Simulation summary

According to GGA-PBEsol, As1 Hg1 Sb1 Sn1 (space group I2_12_12_1, No. 24) has a Debye temperature (elastic) of 173.9 K.